Relaxed structures from a DFT study of C on O's site next to Si on Hf's site in HfO2 (Pca21); at a 4-fold site of O

They can include metastable forms, forms that only their symmetry keeps from distorting, and reference structures, such as a clean host or a free molecule. Many lattices were held, and may come from another functional. Learned potentials proposed many of the starting structures, and made any amorphous part.

A supercell with the defect (1 C, 31 Hf, 63 O and 1 Si atoms, charge +2), relaxed in r2SCAN:
96
Lattice="10.4922 0 0 0 5.0301 10.1176 5.2461 -10.0602 0" pbc="T T T"
Hf 10.706 -8.953 0.008
Hf 8.195 -6.313 0.016
Hf 10.678 -3.85 0.003
Hf 2.752 -1.154 0.023
Hf 8.081 -1.159 0.031
Si 5.028 -3.496 0.442
O 6.821 -5.053 0.954
O 4.064 -4.663 1.17
O 9.262 0.206 1.247
O 11.949 -5.195 1.278
O 9.363 -4.848 1.283
O 6.663 -0.204 1.32
O 1.391 -0.15 1.259
O 4.023 0.223 1.272
O 11.213 -7.892 1.803
O 5.986 -7.822 1.77
O 13.813 -7.139 1.808
O 5.85 -2.856 1.774
O 11.19 -2.824 1.807
O 8.564 -2.15 1.823
O 8.597 -7.173 1.854
O 3.313 -2.119 1.854
Hf 5.032 -6.213 2.518
Hf 7.762 -3.853 2.511
Hf 10.316 -1.146 2.55
Hf 2.451 1.186 2.541
Hf 10.381 -6.196 2.553
Hf 12.91 -3.806 2.558
Hf 5.066 -1.094 2.586
Hf 7.699 1.206 2.558
O 6.485 -5.216 3.644
O 11.715 -5.198 3.817
O 3.84 -4.826 3.75
O 9.091 -4.827 3.792
O 1.22 -0.175 3.787
O 3.842 0.218 3.793
O 9.079 0.197 3.794
O 6.46 -0.164 3.878
O 7.165 -7.892 4.35
O 15.036 -7.183 4.297
O 7.153 -2.851 4.286
O 4.535 -2.155 4.343
O 9.774 -2.152 4.35
O 12.419 -7.877 4.364
O 9.817 -7.187 4.372
O 12.391 -2.85 4.361
Hf 8.056 -6.212 5.046
Hf 5.424 -3.853 5.017
Hf 2.792 -1.155 5.049
Hf 13.283 -6.176 5.055
Hf 10.647 -3.844 5.081
Hf 8.028 -1.178 5.085
Hf 5.417 1.202 5.125
Hf 10.656 1.179 5.061
O 11.871 -5.255 6.341
O 6.643 -5.239 6.257
O 9.271 -4.857 6.325
O 14.514 -4.843 6.294
O 11.878 -0.214 6.319
O 4.015 0.185 6.293
O 9.257 0.197 6.315
O 6.642 -0.249 6.502
O 5.943 -2.892 6.846
O 8.599 -2.202 6.847
O 11.212 -2.896 6.891
O 3.346 -2.194 6.851
O 5.973 2.147 6.942
O 0.679 2.162 6.861
O 3.347 2.85 6.889
O 8.563 2.871 6.877
Hf 10.321 -6.217 7.582
Hf 15.571 -6.198 7.569
Hf 7.691 -3.877 7.552
Hf 12.954 -3.889 7.576
Hf 4.987 -1.197 7.594
Hf 10.333 -1.187 7.564
Hf 2.439 1.157 7.585
Hf 7.751 1.165 7.593
O 3.706 0.055 8.744
O 6.473 -5.208 8.833
O 14.357 -4.833 8.848
O 9.075 0.101 8.834
O 11.752 -5.345 8.891
O 9.105 -4.912 8.856
O 11.654 -0.198 8.864
O 7.157 -2.801 9.324
O 12.451 -2.915 9.392
O 9.859 -2.246 9.387
O 4.586 -2.129 9.424
O 1.922 2.176 9.4
O 9.766 2.852 9.381
O 7.315 1.901 9.551
O 4.53 2.766 9.595
C 6.467 0.731 9.741
Hf 5.422 -3.845 10.095
Hf 13.25 -1.176 10.073

A supercell with the defect (1 C, 31 Hf, 63 O and 1 Si atoms, charge +2), relaxed in HSE06:
96
Lattice="10.4922 0 0 0 5.0301 10.1176 5.2461 -10.0602 0" pbc="T T T"
Hf 10.708 -8.952 0.017
Hf 8.208 -6.328 0.02
Hf 10.682 -3.845 0.015
Hf 2.751 -1.156 0.029
Hf 8.083 -1.159 0.034
Si 5.027 -3.491 0.444
O 6.891 -4.981 0.887
O 4.09 -4.675 1.178
O 9.276 0.196 1.25
O 11.972 -5.185 1.284
O 9.396 -4.866 1.294
O 6.673 -0.197 1.322
O 1.401 -0.135 1.262
O 4.032 0.212 1.274
O 11.22 -7.885 1.792
O 5.996 -7.799 1.753
O 8.606 -7.185 1.843
O 13.816 -7.159 1.794
O 5.854 -2.844 1.766
O 11.203 -2.813 1.798
O 8.574 -2.162 1.808
O 3.321 -2.134 1.838
Hf 7.765 -3.849 2.517
Hf 2.448 1.19 2.548
Hf 5.008 -6.24 2.557
Hf 10.386 -6.202 2.564
Hf 12.913 -3.803 2.568
Hf 10.314 -1.151 2.555
Hf 5.062 -1.1 2.59
Hf 7.695 1.203 2.565
O 6.464 -5.199 3.623
O 11.698 -5.188 3.826
O 3.816 -4.846 3.764
O 9.075 -4.841 3.798
O 1.206 -0.166 3.79
O 3.824 0.202 3.791
O 9.066 0.185 3.798
O 6.446 -0.157 3.88
O 7.148 -7.88 4.335
O 12.405 -7.866 4.349
O 15.017 -7.202 4.302
O 7.142 -2.841 4.275
O 4.52 -2.169 4.331
O 9.761 -2.164 4.336
O 9.803 -7.203 4.361
O 12.378 -2.839 4.35
Hf 5.422 -3.851 5.02
Hf 8.058 -6.221 5.056
Hf 13.269 -6.182 5.077
Hf 10.642 -3.838 5.088
Hf 2.787 -1.159 5.053
Hf 8.024 -1.185 5.09
Hf 5.413 1.203 5.129
Hf 10.654 1.172 5.073
O 6.652 -5.23 6.251
O 9.281 -4.869 6.33
O 14.521 -4.852 6.299
O 11.883 -0.204 6.323
O 4.019 0.176 6.29
O 9.261 0.185 6.319
O 11.876 -5.243 6.351
O 6.642 -0.245 6.503
O 5.95 -2.885 6.83
O 3.352 -2.2 6.839
O 8.606 -2.213 6.834
O 11.221 -2.882 6.878
O 0.687 2.171 6.851
O 5.977 2.159 6.922
O 3.354 2.839 6.88
O 8.567 2.862 6.876
Hf 10.32 -6.219 7.591
Hf 15.566 -6.204 7.577
Hf 7.688 -3.876 7.554
Hf 12.954 -3.882 7.584
Hf 4.983 -1.202 7.59
Hf 10.332 -1.188 7.571
Hf 2.437 1.159 7.594
Hf 7.742 1.16 7.603
O 3.697 0.042 8.739
O 6.462 -5.196 8.833
O 9.065 0.091 8.838
O 11.741 -5.331 8.896
O 9.092 -4.923 8.857
O 14.346 -4.842 8.851
O 11.646 -0.19 8.869
O 7.152 -2.793 9.312
O 12.443 -2.903 9.382
O 9.856 -2.259 9.372
O 4.576 -2.144 9.403
O 1.916 2.184 9.388
O 9.769 2.848 9.377
O 7.306 1.939 9.518
O 4.516 2.761 9.59
C 6.482 0.766 9.744
Hf 5.422 -3.839 10.1
Hf 13.253 -1.178 10.076

A supercell with the defect (1 C, 31 Hf, 63 O and 1 Si atoms, charge +2), relaxed in PBEsol:
96
Lattice="10.4922 0 0 0 5.0301 10.1176 5.2461 -10.0602 0" pbc="T T T"
Hf 10.707 -8.956 0.005
Hf 8.197 -6.313 0.004
Hf 2.752 -1.15 0.016
Hf 8.083 -1.158 0.029
Si 5.011 -3.496 0.434
O 6.832 -5.035 0.941
O 4.058 -4.682 1.183
O 11.946 -5.199 1.281
O 9.365 -4.845 1.288
O 1.39 -0.152 1.263
O 6.66 -0.207 1.322
O 4.019 0.221 1.276
O 9.261 0.206 1.251
O 11.208 -7.897 1.799
O 5.985 -7.823 1.765
O 8.594 -7.17 1.847
O 13.807 -7.143 1.807
O 5.853 -2.858 1.777
O 11.193 -2.826 1.804
O 3.327 -2.136 1.83
O 8.565 -2.148 1.823
Hf 5.025 -6.219 2.524
Hf 10.378 -6.197 2.548
Hf 7.762 -3.85 2.511
Hf 10.316 -1.147 2.547
Hf 2.45 1.186 2.538
Hf 12.908 -3.811 2.555
Hf 5.066 -1.096 2.581
Hf 7.695 1.203 2.556
O 6.484 -5.218 3.645
O 11.714 -5.201 3.821
O 3.837 -4.828 3.76
O 9.092 -4.828 3.795
O 1.221 -0.178 3.791
O 3.841 0.217 3.796
O 9.08 0.197 3.799
O 6.46 -0.167 3.879
O 7.161 -7.893 4.344
O 15.031 -7.184 4.298
O 7.153 -2.854 4.288
O 4.531 -2.156 4.338
O 9.772 -2.151 4.348
O 12.416 -7.88 4.362
O 9.813 -7.189 4.366
O 12.389 -2.85 4.355
Hf 8.056 -6.211 5.042
Hf 5.424 -3.856 5.013
Hf 2.793 -1.155 5.047
Hf 13.28 -6.177 5.056
Hf 10.647 -3.845 5.077
Hf 8.028 -1.177 5.082
Hf 5.417 1.201 5.122
Hf 10.657 1.176 5.059
O 11.868 -5.256 6.345
O 6.639 -5.241 6.259
O 9.267 -4.854 6.327
O 14.512 -4.842 6.3
O 11.877 -0.214 6.322
O 4.012 0.186 6.3
O 9.255 0.198 6.319
O 6.639 -0.251 6.499
O 5.942 -2.893 6.843
O 8.598 -2.197 6.849
O 11.214 -2.896 6.886
O 3.345 -2.19 6.85
O 5.972 2.145 6.94
O 0.679 2.159 6.859
O 3.346 2.851 6.882
O 8.56 2.872 6.878
Hf 7.686 -3.877 7.546
Hf 10.318 -6.216 7.579
Hf 15.569 -6.199 7.566
Hf 12.952 -3.89 7.574
Hf 4.987 -1.195 7.594
Hf 10.334 -1.185 7.56
Hf 2.441 1.156 7.583
Hf 7.747 1.16 7.592
O 6.474 -5.21 8.835
O 3.718 0.069 8.758
O 9.085 0.108 8.838
O 11.753 -5.344 8.892
O 9.105 -4.904 8.857
O 14.359 -4.832 8.853
O 11.662 -0.202 8.866
O 7.154 -2.805 9.32
O 12.45 -2.918 9.391
O 9.864 -2.242 9.383
O 4.582 -2.13 9.421
O 1.922 2.174 9.396
O 9.769 2.856 9.38
O 7.32 1.901 9.553
O 4.529 2.782 9.575
C 6.483 0.737 9.758
Hf 5.422 -3.847 10.092
Hf 13.251 -1.177 10.071
Hf 10.679 1.179 10.116

A supercell with the defect (1 C, 31 Hf, 63 O and 1 Si atoms, charge +2), relaxed in RPBE:
96
Lattice="10.4922 0 0 0 5.0301 10.1176 5.2461 -10.0602 0" pbc="T T T"
Hf 2.754 -1.15 0.012
Hf 8.077 -1.159 0.026
Si 5.013 -3.512 0.415
O 6.76 -5.106 0.973
O 4.033 -4.662 1.169
O 9.244 0.22 1.242
O 11.923 -5.211 1.269
O 9.329 -4.828 1.27
O 1.375 -0.168 1.252
O 6.647 -0.22 1.313
O 4.008 0.236 1.267
O 5.968 -7.852 1.792
O 11.194 -7.91 1.821
O 13.795 -7.118 1.831
O 5.839 -2.88 1.774
O 11.171 -2.845 1.823
O 8.545 -2.13 1.845
O 8.574 -7.153 1.862
O 3.301 -2.105 1.864
Hf 5.046 -6.199 2.488
Hf 10.372 -6.192 2.537
Hf 7.753 -3.856 2.494
Hf 12.908 -3.811 2.548
Hf 10.317 -1.143 2.543
Hf 2.452 1.182 2.533
Hf 7.699 1.206 2.55
Hf 5.067 -1.098 2.573
O 6.505 -5.237 3.646
O 3.863 -4.808 3.741
O 11.732 -5.216 3.806
O 9.107 -4.809 3.78
O 1.238 -0.192 3.782
O 3.863 0.235 3.794
O 9.096 0.213 3.789
O 6.475 -0.18 3.872
O 15.058 -7.161 4.308
O 7.169 -2.869 4.298
O 9.833 -7.168 4.384
O 12.413 -2.87 4.381
O 4.552 -2.14 4.357
O 9.793 -2.133 4.371
O 1.939 2.149 4.367
O 7.192 2.16 4.388
Hf 8.054 -6.204 5.03
Hf 13.292 -6.175 5.037
Hf 5.426 -3.856 5.01
Hf 2.8 -1.153 5.048
Hf 10.659 1.182 5.049
Hf 10.651 -3.849 5.068
Hf 8.031 -1.175 5.076
Hf 5.42 1.199 5.115
O 6.627 -5.252 6.254
O 11.86 -5.269 6.329
O 9.255 -4.839 6.315
O 14.501 -4.827 6.289
O 11.872 -0.224 6.313
O 4.01 0.199 6.302
O 9.247 0.213 6.309
O 6.639 -0.259 6.502
O 5.929 -2.899 6.864
O 11.2 -2.914 6.909
O 3.339 -2.169 6.885
O 8.586 -2.183 6.866
O 0.666 2.144 6.882
O 3.329 2.87 6.9
O 8.548 2.888 6.892
O 5.957 2.127 6.964
Hf 7.688 -3.878 7.541
Hf 10.321 -6.214 7.568
Hf 15.572 -6.196 7.559
Hf 12.955 -3.89 7.567
Hf 5.006 -1.18 7.613
Hf 10.336 -1.184 7.551
Hf 2.447 1.156 7.578
Hf 7.75 1.167 7.586
O 6.486 -5.224 8.829
O 14.371 -4.819 8.845
O 3.745 0.104 8.771
O 9.094 0.117 8.827
O 11.765 -5.361 8.881
O 9.119 -4.891 8.851
O 11.677 -0.213 8.854
O 7.158 -2.811 9.33
O 12.469 -2.933 9.413
O 9.873 -2.224 9.405
O 1.931 2.162 9.418
O 9.77 2.864 9.394
O 4.609 -2.096 9.461
O 7.318 1.866 9.578
O 4.545 2.784 9.586
C 6.46 0.696 9.736
Hf 10.706 -3.924 10.114
Hf 5.42 -3.85 10.088
Hf 8.185 -1.272 10.115
Hf 13.252 -1.17 10.067
Hf 10.676 1.175 10.106
